Computed values

crystal	space group	case	theory	remark	result	experiment
MgZnO2	Pmn21	-	revPBE+D3(BJ)	-	ΔHf -2.0 eV atom⁻¹	-
GaSe	-	2D sheet	rev-vdW-DF2	-	conduction-band effective mass 0.15 m0	-
LaBiFe2O6	R32	-	PBEsol	-	net magnetization 0.6 Bohr magnetons per atom	-
CrNiO2	P3m1	-	PBE	doubtful	electronic density of states near the Fermi level (within about 0.4 eV) 0.668 states/eV per atom; near-EF spin polarization -40.86 %	-
Cd2BVO6	R3	-	PBEsol	-	conduction-band effective mass 1.06 m0	-
TiVO4	I-4m2	[001] axis strained uniaxially by +3.6%	LDA	-	electronic density of states near the Fermi level (within about 0.2 eV) 0.582 states/eV per atom; near-EF spin polarization 89.70 %; largest on-site spin moment 0.730 μB	-
HfTiWN3	P3m1	-	LDA	-	electronic density of states near the Fermi level (within about 0.2 eV) 0.437 states/eV per atom	-
La2ScAlO6	Fm-3m	on the lattice of La2FeAlO6	PBEsol	-	avg. NN distance rNN 2.016 angstrom; average nearest-neighbor distance at the 6-coordinate Sc site 1.983 angstrom	-
ScB7N8	Amm2	-	LDA	-	conduction-band effective mass 1.24 m0	-
PbF2	Fm-3m	CaF2-type starting structure	PET-MAD-S 1.6 (machine-learned potential)	-	ΔE (vs. Pnma phase) -7.26 meV per atom	-
CdHg2Zn3Se6	Cm	-	PBEsol	-	ΔHf -0.5 eV atom⁻¹	-
zinc-blende ZnS	-	[110] axis strained uniaxially by -0.8%	RPBE	-	computed band gap 2.2 eV	unstrained ZnS (zinc-blende, F-43m): band gap = 3.67 eV (298 K, direct, optical absorption)
CaCO3	Pnma	under biaxial strain of +1% in the (010) plane	PBE	-	energy difference ΔE with respect to the unstrained lattice 0.522 meV per atom; ⟨σ∥⟩ (tension positive) 0.924 GPa	-
BiSbSeTe2	-	2D sheet, +1.5% uniaxial strain along the shortest lattice vector	PBE	-	conduction band minimum below the vacuum level 4.5 eV	-
Co3NiSi8	Cmmm	pressure: 5 GPa	MACE-MPA-0 (machine-learned potential)	-	V/N 13 Å^3/atom	-
SnSi3O8	Cmmm	+3.38% shear, axes [010] and [001]	r²SCAN	-	computed band gap 4.3 eV	-